Calculated properties

r²SCAN+rVV10//rev-vdW-DF2 predicts that the reaction between surface-bound NH3 and one fluorine adatom that leaves NH2 and HF adsorbed on the Si-terminated (10-11) face of hexagonal MoSi2 (remark: not checked against measurements) has a reaction energy E_rxn, non-interacting separate adsorbates of 0.79 eV.